First-principles data

Within DFT-r2SCAN, the TmPd₂Sn (211) surface [Fm3̄m, cubic] is found to have a surface energy of 1.31 J m-2.
the TlNbI₃Br₂Cl (112̄) surface [Cc, monoclinic] was studied in r2SCAN+rVV10 (remark: may be polar), where its surface energy equals 0.18 J m-2.
Within DFT-r2SCAN, the DyGaAl (112̄4) surface [P6₃/mmc, hexagonal] is found to have a surface energy of 1.28 J m-2.
Within r2SCAN+rVV10, the Ag₂Sn₂Te₃ (211̄) surface [P2₁/c, monoclinic] is found to have a surface energy of 0.32 J m-2.
Within DFT-r2SCAN, the BaPt₃ (101̄4) surface [R3̄m, rhombohedral] is found to have a surface energy of 1.10 J m-2.
the Na₂MgSiS₄ (001) surface [C2/c, monoclinic] was studied in r2SCAN+rVV10, where its surface energy equals 0.34 J m-2.
the YBiAl₂O₆ (112̄0) surface [R3, rhombohedral] was studied in DFT-r2SCAN, where its surface energy equals 1.44 J m-2.
Within DFT-r2SCAN, the (0001) surface of Pt5Al2O4 [P-3m1] is found to have a surface energy of 1.27 J m-2.
the NbMo₂Tc₃ (112̄1) surface [P3̄m1, trigonal] was studied in r2SCAN+rVV10, where its surface energy equals 3.30 J m-2.
the GaTe (321) surface [I4/mcm, tetragonal] was studied in r2SCAN+rVV10, where its surface energy equals 0.33 J m-2.
the Cu₂Se (100) surface [Pca2₁, orthorhombic] was studied in r2SCAN+rVV10, where its surface energy equals 0.68 J m-2.
the monoclinic Ga₂O₃ (100) surface was studied in DFT-r2SCAN, where its surface energy equals 0.67 J m-2.
Within r2SCAN+rVV10, the Cs₄Te₃SeS₂ (21̄0) surface [P1, triclinic] is found to have a surface energy of 0.29 J m-2.
Within r2SCAN+rVV10, the (11-20) surface of Pb4TeF6 [R-3m] is found to have a surface energy of 0.38 J m-2.
The (11-21) surface of Rb3ReO5 [P-3] was studied in DFT-r2SCAN (remark: perhaps lowered by a distortion), where its surface energy equals 0.20 J m-2.
the Pd₅P₈S₂ (100) surface [P2₁/c, monoclinic] was studied in r2SCAN+rVV10, where its surface energy equals 0.25 J m-2.